Task: estimate the DFT (r2SCAN) result for near-interfacial H_i defect in an a-HfO2/a-InGaZn4O7 stack (d = 1.1 Å from interface 1 into a-HfO2, bonding: 1 O (q = +1), 1 Hf + 1 Zn (q = -1)) (remark: one site in one model; shallow levels aren't counted).
Answer: q for E_VBM ≤ EF ≤ E_CBM in a-InGaZn4O7 1 e

Q: What does DFT (r2SCAN) give for H at an interstitial site next to a Li substitutional on Zn in ZnGaInO4 (space group P2/m, monoclinic) (Ga and Zn ordered in rows, charge 0, C1 symmetry, local vibrational mode: the highest of 3, mainly a stretch of O-H) (remark: rough, as the stretch pulls hard on its neighbours)?
A: The ν_harm is 3039 cm^-1, the harmonic wavenumber with deuterium substituted for the hydrogen atom of the defect is 2219 cm^-1 and the ω_harm (¹⁶O→¹⁸O, one O at 1.00 Å from defect H) is 3028 cm^-1.

Q: What does DFT (PBEsol) give for Rh (space group Fm-3m, cubic) (sheared along [100] on (001), cell otherwise free to relax) (remark: not checked against measurements)?
A: The engineering shear strain at peak shear stress is 14 %.

Task: estimate the r²SCAN+rVV10 result for CO on Ru(0001) with one hcp-hollow O per four surface Ru atoms in a (2×2) arrangement (non-dissociative adsorption, θ = 0.99 nm⁻²).
Answer: adsorption-induced deformation energy of the surface 0.11 eV, ΔE_def of the adsorbate 0.03 eV, interaction energy between the deformed adsorbate and the deformed surface -2.33 eV, non-local van der Waals contribution to the adsorption energy -0.18 eV, zero-point energy change upon adsorption (ΔZPE) 0.08 eV and highest harmonic wavenumber of the adsorbate 2028 cm^-1

Q: What does harmonic transition-state theory on rev-vdW-DF2 give for MoO2Cl2_ads + AlH2_ads → AlH2Cl_ads + MoO2Cl_ads over Mo(110) (remark: this method missed its lab check on barriers; close to its periodic image, so may depend on the cell's size; only an estimate, as no saddle converged)?
A: The log10 of the forward rate constant in site⁻¹ s⁻¹ at 200 °C and unit coverages is 7.2, the log10 of the forward rate constant in site⁻¹ s⁻¹ at 300 °C and unit coverages is 8.2, the log10 of the forward rate constant in site⁻¹ s⁻¹ at 400 °C and unit coverages is 8.9 and the log10 kb (s⁻¹ per site, unit coverages) at 300 °C is 6.9.

Q: What does DFT (PBEsol) give for Ag_Si at the (011) twin boundary in C54 TiSi2 (1 solute atom per 1.13 nm², axes chosen with a < b < c) (remark: not checked against measurements)?
A: The impurity segregation energy at the most favourable site with respect to a substitutional lattice site in bulk TiSi2 (negative = exothermic) is -0.36 eV.

Q: What does transition-state theory on HSE06-D3(BJ)//r²SCAN+rVV10 give for the etch step (*Ge)(*Si)SiCl2 + Cl(g) → (*Si)SiCl3 + *Ge• (Cl• breaking the Si-Ge back bond, from the Si side; once the site has reacted with 1 Cl2; Ge in place of one of the site's Si neighbours) on Si(100)-(2×1), with one Cl on each dimer atom (1.18 nm² cell) (remark: this method missed its lab check on barriers; includes the strain of a crowded layer; semilocal DFT tends to lower or remove radicals' barriers)?
A: The log10 of the rate constant (s⁻¹) from the adsorbed state at 25 °C is 9.8, the log10 of the rate constant (s⁻¹) from the adsorbed state at 250 °C is 10.8 and the log10 of the rate constant (s⁻¹) from the adsorbed state at 600 °C is 11.3.

Q: What does rev-vdW-DF2//r²SCAN+rVV10 give for the reaction O-H* + Hf(NMe2)4 → O-Hf(NMe2)3* + HNMe2 (Hf(NMe2)4 = tetrakis(dimethylamido)hafnium) at a full inhibitor layer of methanesulfonic acid (bound by MeSO3H + OH* → CH3SO3* + H2O; 3.4 per nm²), less one molecule per cell, on OH-terminated amorphous SiO2 (4.1 OH nm⁻²) (in-plane cell area 1.45 nm²) (remark: not checked against measurements; an unconfirmed saddle; one patch of a glass that a learned potential made; the slab has a lower form)?
A: The ETS relative to the separated reactants is -0.60 eV and the activation energy Ea referenced to the adsorbed state is 0.06 eV.

Q: What does hybrid DFT (HSE06) give for a Mg substitutional on Ga in wurtzite GaN (charge 0, spin 1/2, about C1 symmetry, nucleus: Mg with 4 N at 2.03 to 2.05 Å, part of the defect, 2.05 Å from the atom with the most spin) (remark: may not be the lowest state of this charge; the cell is far too small for this state; the isotropic part lacks core polarization)?
A: The A_iso(²⁵Mg) is 2.27 MHz and the magnesium-25 anisotropic HFCC b defined by A∥ = a_iso + 2b is -0.18 MHz.

Task: estimate the DD-RSH-CAM result for a P substitutional on N in wurtzite InN (remark: this charge state isn't settled).
Answer: nearest-neighbour distance dNN of P (neighbour: In), charge +1 2.44 angstrom and off-centre displacement of the P atom at charge +1 0.07 angstrom

Q: What does RPBE//rev-vdW-DF2 give for the CF2C(O)O adsorbate on Ir(111) (remark: the same calculation in rev-vdW-DF2 missed its lab check)?
A: The formation energy with H2O(g), CH4(g), HF(g) and H2(g) as reference species is 5.70 eV.

Task: estimate the detailed balance with unit sticking on optB88-vdW//rev-vdW-DF2 result for HI(ads) on CoSi2(111) with Si termination (remark: the same calculation in rev-vdW-DF2 missed its lab check on binding energies; some starts fell apart, so it may be short-lived).
Answer: log10 k_des(200 °C) in s⁻¹ 11.4, log10 k_des(300 °C) in s⁻¹ 11.9 and log10 k_des(400 °C) in s⁻¹ 12.2

Q: What does PBEsol on r²SCAN geometries give for a knocked-on silicon atom in ordered Si0.5Ge0.5 (space group F-43m, cubic) (primary knock-on atom with 4 bonds to Ge, initial kinetic energy 22.6 eV, directed along [1 1 0.17], 28° from head-on with a bonded neighbor, aimed 0.5 Å wide of the Si atom 3.9 Å ahead, one 144-atom simulation at 0 K) (remark: not checked against measurements)?
A: The maximum potential energy along the trajectory relative to the perfect crystal is 14.67 eV.

Q: What does RPBE on r²SCAN+rVV10 geometries give for Mn single atom + V_S(top) in free-standing 1T-TiS2 monolayer (remark: not checked against measurements)?
A: The top-to-bottom penetration barrier (Eb) from the as-landed adsorbed state is 1.88 eV and the energy barrier for penetration through the sheet from below, measured from the landing site is 1.81 eV.

Task: estimate the transition-state theory with Eckart tunneling on PW6B95-D3(BJ)//ωB97X-D3(BJ) result for the gas-phase reaction SiCl3(CH2CH2CH3) + B(OH)(OSiH3)2 → SiCl2(CH2CH2CH3)(OB(OSiH3)2) + HCl (second reactant: a molecular model of boron's hydroxyl; surface modeled: silica) (remark: not checked against measurements; part of the path wasn't followed, so the barrier may be higher).
Answer: log10 of the high-pressure-limit rate constant (cm³ molecule⁻¹ s⁻¹) at 100 °C -29.2, log10 of the high-pressure-limit rate constant (cm³ molecule⁻¹ s⁻¹) at 200 °C -26.5, log10 of the high-pressure-limit rate constant (cm³ molecule⁻¹ s⁻¹) at 300 °C -24.7 and log10 of the high-pressure-limit rate constant (cm³ molecule⁻¹ s⁻¹) at 400 °C -23.5

Q: What does hybrid DFT (HSE06) give for a Te substitutional on O in m-HfO2 (O sublattice position coordinated by 4 Hf atoms, mean separation 2.20 Å, total spin magnetization 1 μB (charge state +3), 0 μB (charge state +2), metastable state of the +2 defect) (remark: it has rearranged away from the named sites; one charge is never the lowest (negative U))?
A: The generalized coordinate change ΔQ, charge states +3/+2 is 3.46 amu^½ Å and the ΔR_max between charge states +3 and +2 is 0.25 angstrom.